Calculated properties

beryllium thallium chloride (BeTlCl3) (C2/m) | PET-OMat-S (machine-learned potential) | G_VRH 3.29 GPa | Young's modulus (Voigt–Reuss–Hill average) 8.47 GPa | ν (Hill average) 0.289 | longitudinal sound velocity vl (polycrystalline) 1.700 km s⁻¹ | polycrystalline transverse sound velocity 0.926 km s⁻¹ | Debye temperature ΘD from the average sound velocity 101.6 K
Sc2HfGa intermetallic (P4/mmm) | PET-MAD-S 1.6 (machine-learned potential) | G_VRH 40.42 GPa | Young's modulus (Voigt–Reuss–Hill average) 102.9 GPa | C11 119.9 GPa | C12 44.71 GPa | C13 64.03 GPa | C33 95.52 GPa
BaAs3 (C2/m) | HSE06 hybrid DFT | G_VRH 21.15 GPa | Young's modulus (Voigt–Reuss–Hill average) 53.54 GPa | ν (Hill average) 0.266 | longitudinal sound velocity vl (polycrystalline) 3.524 km s⁻¹ | polycrystalline transverse sound velocity 1.990 km s⁻¹ | Debye temperature ΘD from the average sound velocity 216.6 K
TiCoNi2Al2 intermetallic (Cmmm) | PET-OMat-S (machine-learned potential) | G_VRH 60.00 GPa | Young's modulus (Voigt–Reuss–Hill average) 159.5 GPa | ν (Hill average) 0.329 | longitudinal sound velocity vl (polycrystalline) 6.174 km s⁻¹ | polycrystalline transverse sound velocity 3.116 km s⁻¹ | Debye temperature ΘD from the average sound velocity 448.7 K
Rh2Co5 intermetallic (R-3m) | SevenNet-l3i5 (machine-learned potential) | G_VRH 92.21 GPa | Young's modulus (Voigt–Reuss–Hill average) 245.7 GPa | C11 407.5 GPa | C12 202.3 GPa | C13 137.8 GPa | C33 424.8 GPa
sodium magnesium aluminum selenide (NaMg2AlSe4) (I-42m) | WC | G_VRH 11.27 GPa | Young's modulus (Voigt–Reuss–Hill average) 30.70 GPa | C11 65.55 GPa | C12 33.71 GPa | C13 36.57 GPa | C33 33.25 GPa
cadmium magnesium zinc sulfide (Cd4MgZnS6) (P1) | PET-OMat-S (machine-learned potential) | G_VRH 20.17 GPa | Young's modulus (Voigt–Reuss–Hill average) 54.01 GPa | maximum phonon frequency at Γ (simulation cell) 334.7 cm-1 | Cd2MgS3–Cd2ZnS3 mixing energy (Cc endmembers as reference) 1.355 meV/atom | ν (Hill average) 0.339 | longitudinal sound velocity vl (polycrystalline) 4.474 km s⁻¹
Cs2Cd2OSe2 (C2/m) | SevenNet-0+D3(BJ) (machine-learned potential) | G_VRH 11.79 GPa | Young's modulus (Voigt–Reuss–Hill average) 30.48 GPa | ν (Hill average) 0.293 | longitudinal sound velocity vl (polycrystalline) 2.747 km s⁻¹ | polycrystalline transverse sound velocity 1.487 km s⁻¹ | Debye temperature ΘD from the average sound velocity 159.8 K
magnesium silver phosphide (MgAgP) (F-43m) | GGA-PBEsol | G_VRH 34.78 GPa | Young's modulus (Voigt–Reuss–Hill average) 90.92 GPa | C11 118.4 GPa | C12 58.60 GPa | C44 38.47 GPa | ν (Hill average) 0.307
barium hafnium zirconium oxide (Ba6Hf3ZrO14) (Amm2) | MACE-MPA-0 (machine-learned potential) | G_VRH 67.00 GPa | Young's modulus (Voigt–Reuss–Hill average) 170.5 GPa | maximum phonon frequency at Γ (simulation cell) 745.9 cm-1 | Ba3Hf2O7–Ba3Zr2O7 mixing energy (I4/mmm endmembers as reference) 0.473 meV/atom | ν (Hill average) 0.273 | longitudinal sound velocity vl (polycrystalline) 5.495 km s⁻¹
In2Ga3Al2N7 (Cm) | GGA-PBEsol | G_VRH 87.28 GPa | Young's modulus (Voigt–Reuss–Hill average) 223.9 GPa | ν (Hill average) 0.283 | Vickers hardness (empirical model) 13.18 GPa
Fr2NaAsBr6 (Fm-3m) | PET-MAD-S 1.6+D3(BJ) (machine-learned potential) | G_VRH 12.88 GPa | Young's modulus (Voigt–Reuss–Hill average) 32.79 GPa | C11 47.11 GPa | C12 12.63 GPa | C44 10.58 GPa | ν (Hill average) 0.273
Sr2Au3 (Cmcm) | PET-OMAD-S (machine-learned potential) | G_VRH 17.29 GPa | Young's modulus (Voigt–Reuss–Hill average) 46.31 GPa | maximum phonon frequency at Γ (simulation cell) 139.3 cm-1 | ν (Hill average) 0.339 | longitudinal sound velocity vl (polycrystalline) 2.712 km s⁻¹ | polycrystalline transverse sound velocity 1.338 km s⁻¹
Fe9AlGa2 intermetallic (P-3m1) | SevenNet-l3i5 (machine-learned potential) | G_VRH 57.63 GPa | Young's modulus (Voigt–Reuss–Hill average) 156.7 GPa | maximum phonon frequency at Γ (simulation cell) 321.1 cm-1 | Fe3Ga–Fe3Al mixing energy (Pm-3m endmembers as reference) -3.540 meV/atom | ν (Hill average) 0.359 | longitudinal sound velocity vl (polycrystalline) 5.879 km s⁻¹
tantalum niobium phosphide (Ta2NbP3) (R32) | PET-OMAD-S (machine-learned potential) | G_VRH 108.6 GPa | Young's modulus (Voigt–Reuss–Hill average) 273.9 GPa | C11 258.9 GPa | C12 115.0 GPa | C13 159.6 GPa | C33 388.8 GPa
IrNiCuAg4 intermetallic (Cm) | MACE-MPA-0 (machine-learned potential) | G_VRH 38.61 GPa | Young's modulus (Voigt–Reuss–Hill average) 104.8 GPa | maximum phonon frequency at Γ (simulation cell) 200.7 cm-1 | IrNiCu5–IrNiAg5 mixing energy (Cm endmembers as reference) 41.04 meV/atom | ν (Hill average) 0.357 | longitudinal sound velocity vl (polycrystalline) 3.900 km s⁻¹
ScHfCu intermetallic (P4/nmm) | PET-MAD-S 1.6 (machine-learned potential) | G_VRH 42.43 GPa | Young's modulus (Voigt–Reuss–Hill average) 108.7 GPa | C11 132.7 GPa | C12 40.99 GPa | C13 67.56 GPa | C33 126.6 GPa
Hf3Nb2C3N2 (I4/mmm) | MACE-MPA-0 (machine-learned potential) | G_VRH 178.2 GPa | Young's modulus (Voigt–Reuss–Hill average) 444.8 GPa | C11 553.2 GPa | C12 216.1 GPa | C13 143.5 GPa | C33 539.2 GPa
Na2Sc2Ti3SnO12 (R3) | MACE-MPA-0 (machine-learned potential) | G_VRH 61.07 GPa | Young's modulus (Voigt–Reuss–Hill average) 157.6 GPa | C11 243.2 GPa | C12 105.0 GPa | C13 63.43 GPa | C33 192.7 GPa
BaMgAuSiGe (C2221) | PET-MAD-S 1.6 (machine-learned potential) | G_VRH 40.81 GPa | Young's modulus (Voigt–Reuss–Hill average) 99.79 GPa | maximum phonon frequency at Γ (simulation cell) 310.8 cm-1 | BaMgAuSi2–BaMgAuGe2 mixing energy (I-4m2 endmembers as reference) -0.758 meV/atom | ν (Hill average) 0.223 | longitudinal sound velocity vl (polycrystalline) 4.114 km s⁻¹
yttrium bismuth telluride (Y4BiTe3) (I4/mmm) | MACE-MPA-0 (machine-learned potential) | G_VRH 23.76 GPa | Young's modulus (Voigt–Reuss–Hill average) 62.44 GPa | C11 137.4 GPa | C12 15.10 GPa | C13 15.81 GPa | C33 135.7 GPa
Mg2Zn3S3O2 (P1) | GGA-PBEsol | G_VRH 31.11 GPa | Young's modulus (Voigt–Reuss–Hill average) 83.59 GPa | maximum phonon frequency at Γ (simulation cell) 515.0 cm-1 | Mg2Zn3O5–Mg2Zn3S5 mixing energy (C2 endmembers as reference) 16.13 meV/atom | ν (Hill average) 0.343 | longitudinal sound velocity vl (polycrystalline) 5.865 km s⁻¹
FrAu3Se2 (C2/m) | GGA-PBEsol | G_VRH 5.77 GPa | Young's modulus (Voigt–Reuss–Hill average) 15.01 GPa | ν (Hill average) 0.300 | longitudinal sound velocity vl (polycrystalline) 1.507 km s⁻¹ | polycrystalline transverse sound velocity 0.806 km s⁻¹ | Debye temperature ΘD from the average sound velocity 86.00 K
In3AlAs2Sb2 (P3m1) | PET-MAD-S 1.6 (machine-learned potential) | G_VRH 24.34 GPa | Young's modulus (Voigt–Reuss–Hill average) 63.06 GPa | C11 82.68 GPa | C12 36.20 GPa | C13 29.71 GPa | C33 107.0 GPa
barium strontium copper oxide (BaSrCu6O8) (Immm) | GGA-PBEsol (remark: doubtful) | G_VRH 36.91 GPa | Young's modulus (Voigt–Reuss–Hill average) 97.16 GPa | maximum phonon frequency at Γ (simulation cell) 583.1 cm-1 | BaCu3O4–SrCu3O4 mixing energy (Cmmm endmembers as reference) 2.343 meV/atom | ν (Hill average) 0.316 | longitudinal sound velocity vl (polycrystalline) 5.004 km s⁻¹
Ag2Cu3 intermetallic (R-3m) | PET-OMat-S (machine-learned potential) | G_VRH 31.04 GPa | Young's modulus (Voigt–Reuss–Hill average) 85.38 GPa | C11 170.5 GPa | C12 95.20 GPa | C13 80.35 GPa | C33 173.7 GPa
AlGa2S3 (Cm) | PET-OMAD-S+D3(BJ) (machine-learned potential) | G_VRH 21.50 GPa | Young's modulus (Voigt–Reuss–Hill average) 53.64 GPa | maximum phonon frequency at Γ (simulation cell) 449.0 cm-1 | GaS–AlS mixing energy (C2/m endmembers as reference) -9.932 meV/atom | ν (Hill average) 0.247
HfTa3Mn8 (P3m1) | MACE-MPA-0 (machine-learned potential) | G_VRH 57.74 GPa | Young's modulus (Voigt–Reuss–Hill average) 158.4 GPa | C11 290.5 GPa | C12 177.8 GPa | C13 156.6 GPa | C33 295.1 GPa
Cs2Hg3Sn2S8 (P-1) | HSE06 hybrid DFT | G_VRH 4.62 GPa | Young's modulus (Voigt–Reuss–Hill average) 11.87 GPa | ν (Hill average) 0.284 | longitudinal sound velocity vl (polycrystalline) 1.806 km s⁻¹ | polycrystalline transverse sound velocity 0.992 km s⁻¹ | Debye temperature ΘD from the average sound velocity 103.6 K
Pd5Sn intermetallic (C2/m) | PET-OMat-S (machine-learned potential) | G_VRH 42.19 GPa | Young's modulus (Voigt–Reuss–Hill average) 116.0 GPa | ν (Hill average) 0.374 | longitudinal sound velocity vl (polycrystalline) 4.321 km s⁻¹ | polycrystalline transverse sound velocity 1.937 km s⁻¹ | Debye temperature ΘD from the average sound velocity 258.0 K
Ba4Al3InSn4H4 (P3m1) | MACE-MPA-0 (machine-learned potential) | G_VRH 26.05 GPa | Young's modulus (Voigt–Reuss–Hill average) 63.83 GPa | C11 88.53 GPa | C12 28.25 GPa | C13 22.26 GPa | C33 45.86 GPa
MgAu2AgAl2 intermetallic (P-3m1) | PET-MAD-S 1.6 (machine-learned potential) | G_VRH 32.57 GPa | Young's modulus (Voigt–Reuss–Hill average) 87.82 GPa | C11 176.6 GPa | C12 87.27 GPa | C13 65.97 GPa | C33 110.9 GPa